Compound & Symmetry & Method & Remark & Enthalpy of formation [eV atom⁻¹] \\
\hline
ScPbIO$_{6}$ & No. 149 & PBEsol & doubtful: two programs disagree under PBEsol & -1.42 \\
Ag$_{3}$CuS$_{2}$ & No. 88 & LAK & doubtful: it includes the strain energy of another functional's geometry & -0.23 \\
Co$_{5}$Si & No. 164 & PBEsol & - & -0.17 \\
TaV$_{3}$Cu$_{2}$ & No. 2 & PBEsol & - & 0.06 \\
SrPtO$_{3}$ & No. 182 & r2SCAN & - & -1.71 \\
LaYH$_{2}$I$_{4}$ & No. 12 & rVV10 & - & -1.53 \\
C$_{7}$H$_{4}$I$_{2}$Se & No. 11 & PET-MAD-S 1.6+D3(BJ) (machine-learned potential) & - & 0.19 \\
Au$_{6}$CdSb & No. 25 & MS-PBEl & - & -0.06 \\
Hf2Te & Cmcm & BEEF-vdW & doubtful: it includes the strain energy of another functional's geometry & -0.24 \\
RuGaH$_{6}$ & No. 148 & r2SCAN & - & 0.35 \\
magnesium hafnium bismuth oxide Mg2HfBiO6 & R3 & SevenNet-0 (machine-learned potential) & - & -2.44 \\
CaAu4Sb2 & R-3m & r2SCAN+rVV10 & doubtful: it includes the strain energy of another functional's geometry & -0.31 \\
HfSnPt3Se10 & P3m1 & r2SCAN & doubtful: it includes the strain energy of another functional's geometry & -0.66 \\
SrBa$_{2}$PbTe$_{4}$ & No. 10 & WC & - & -1.49 \\
SrSc2O4 & C2/m & r2SCAN+D3(BJ) & - & -3.51 \\
Ba$_{2}$ScAuS$_{6}$ & No. 225 & r2SCAN & - & -1.31 \\